1. MoO6V2 (P-31m), (0001)-plane biaxial strain: +3.6%, cell clamped out of plane: DFT (r2SCAN) net magnetic moment μ 0.4 μ_B/atom
2. CoPd5 (R32), at 3 GPa: DFT-PBEsol net magnetic moment μ 0.6 μ_B/atom
3. Fe3NiPtV (Pmm2), under 2.5 GPa pressure: DFT (r2SCAN) (remark: doubtful) net magnetic moment μ 1.2 μ_B/atom
4. HfMoO8TiZr (P222), under uniaxial strain of +0.8% in the [010] direction: hybrid DFT (HSE06) net magnetic moment μ 0.2 μ_B/atom
5. CrIr3 (P6_3/mmc), +2.25% uniaxial deformation along [0001], cell otherwise fixed: DFT (r2SCAN) net magnetic moment μ 0.3 μ_B/atom
6. Fe6InSb (P4/mmm), +2.4% (001) biaxial strain: DFT-PBEsol net magnetic moment μ 1.7 μ_B/atom
7. Al4CuMn3 (Pmmm): r2SCAN+SOC net magnetic moment μ 1.0 μ_B/atom
8. FePt5 (P4/mmm): DFT-PBEsol net magnetic moment μ 0.6 μ_B/atom